First-principles data

Ta2MoMn [P4/mmm, no. 123]; PBEsol; bulk modulus: 248 GPa
Ag3BrI2 [Imm2, no. 44]; PET-OMAD-S (machine-learned potential); bulk modulus: 32 GPa
InGaNAs [Pmc21]; PBEsol; bulk modulus: 96 GPa
magnesium aluminate spinel [Fd-3m, no. 227]; PBEsol; bulk modulus: 192 GPa; vs experiment: bulk modulus = 197.9 GPa (cubic)
InAl2P2As [Imm2, no. 44]; HSE06; bulk modulus: 79 GPa
Hf2TaS3Te3 [Cm, no. 8]; rVV10; bulk modulus: 31 GPa
Fe3Al4 [C2/m, no. 12]; PET-OMat-S (machine-learned potential); bulk modulus: 127 GPa
GdYPd6In [P3m1, no. 156]; r²SCAN; bulk modulus: 120 GPa
ReSeTe [P-1, no. 2]; MACE-MPA-0+D3(BJ) (machine-learned potential); bulk modulus: 73 GPa
Pt6CuNi3Al6 [I4mm, no. 107]; PET-OMat-S (machine-learned potential); bulk modulus: 156 GPa
Y2AlCoIr2 [C2/m]; MACE-MPA-0 (machine-learned potential); bulk modulus: 137 GPa
ordered Zn0.25Hg0.75S [P6_3mc, no. 186]; Stillinger-Weber (force field); bulk modulus: 68 GPa
Cr2Co5Ir [I4/mmm, no. 139]; PBEsol (remark: doubtful); bulk modulus: 228 GPa
Hf4Zr2CO2 [C2/m, no. 12]; PBEsol; bulk modulus: 178 GPa
Ba3Sr3TiO8 [C2/m]; SevenNet-l3i5+D3(BJ) (machine-learned potential); bulk modulus: 82 GPa
RuRh2Co [P4/mmm]; PBEsol; bulk modulus: 279 GPa
LaIrAl [Pnma, no. 62]; PBEsol; bulk modulus: 110 GPa
Al2SeSCl2 [Pm, no. 6]; rev-vdW-DF2; bulk modulus: 26 GPa
CaLaNiCu [Amm2]; PBEsol; bulk modulus: 50 GPa
Ni5Ga2Si [I4/mmm, no. 139]; SevenNet-0 (machine-learned potential); bulk modulus: 197 GPa
CaMgGe [P4/nmm]; PBEsol; bulk modulus: 48 GPa
Ba2SrIn [I-4, no. 82]; PET-OMat-S (machine-learned potential); bulk modulus: 14 GPa
YPdSn [P-62m, no. 189]; HSE12s; bulk modulus: 101 GPa
Fe2Co2Al7 [C2/m, no. 12]; PET-OMat-S (machine-learned potential); bulk modulus: 130 GPa
ordered Ba1.5Sr1.5Sn0.5Ge0.5O [R-3m, no. 166]; MACE-MPA-0 (machine-learned potential); bulk modulus: 45 GPa
Pt2NiCu2Al7 [Cm, no. 8]; PBEsol; bulk modulus: 123 GPa
LaCuO3 [Ama2, no. 40]; PBEsol; bulk modulus: 125 GPa
ZrTi2Co3Cu6 [Fmmm, no. 69]; SevenNet-l3i5 (machine-learned potential); bulk modulus: 156 GPa
Sr4MgZnSb4 [Cm]; PET-MAD-S 1.6+D3(BJ) (machine-learned potential); bulk modulus: 35 GPa
MgYPt2 [P4/mmm, no. 123]; PET-MAD-S 1.6 (machine-learned potential) (remark: doubtful: it relaxed to a cell whose proportions differ from the given one's by over 8%); bulk modulus: 104 GPa
Mn2SbVO6 [P2_1/c, no. 14]; PBEsol (remark: not the ground state); bulk modulus: 187 GPa
ordered Ca2Sn0.5Ge0.5Te3 [C2/m, no. 12]; MACE-MPA-0 (machine-learned potential); bulk modulus: 40 GPa